DFT results

Q: What does optB88-vdW//r2SCAN+rVV10 give for the reaction C5H7O2* + H2O → Hacac + OH* at a full inhibitor layer of acetylacetone (enol) (bound by Hacac + OH* → C5H7O2* + H2O; 3.3 per nm²) on amorphous HfO2 with 6.7 OH per nm² (1.19 nm² cell) (remark: r2SCAN+rVV10 missed its lab check on layers' densities and losses; one patch of a glass that a learned potential made; the gaseous product is hardly bound there)?
A: The reaction energy with the products still adsorbed, referenced to the separated reactants is 1.04 eV.

Q: What does transition-state theory on optB88-vdW//r2SCAN+rVV10 give for tricarbonyl(trimethylenemethane)ruthenium adsorbed on a full inhibitor layer of pinacolborane (bound by HBpin → HBpin*; 2.2 per nm²), less one molecule per cell, on bare TiN(100) slab (1.78 nm² cell) (remark: not checked against measurements; its electronic state is in doubt; the inhibitors move aside, over an unknown barrier; with estimated vibrations)?
A: The Arrhenius E_des for intact molecular desorption at 250 °C is 1.29 eV, the decadic logarithm of the molecular desorption rate constant in s⁻¹ at 150 °C is 3.9, the decadic logarithm of the molecular desorption rate constant in s⁻¹ at 250 °C is 6.9 and the decadic logarithm of the molecular desorption rate constant in s⁻¹ at 350 °C is 8.9.